InGaZnO4 [P2/m], Al on Ga's site next to Si on Ga's site, Ga and Zn ordered in rows, charge +1, C1 but nearly Cs symmetry / HSE06 at r2SCAN's lattice / ⟨d(Si–O)⟩ over 4 O neighbors of the defect Si: 1.656 Å / ⟨d(Al–O)⟩ over 4 O neighbors of the defect Al: 1.790 Å
non-crystalline In–Ga–Zn oxide with [In]:[Ga]:[Zn] = 2:1:1, In atom (bonded to 5 O; 3.80 Å from the defect) at interstitial H (charge -1; as H on metal; nearest metals Ga at 1.8 Å, In at 2.0 Å, Zn at 2.5 Å, In at 3.1 Å and Ga at 3.2 Å) / HSE06 on r2SCAN geometries (remark: such values missed their lab check, which had only other elements; a learned potential made the glass; usually not the lowest form at this charge) / C_Q(¹¹⁵In): -263 MHz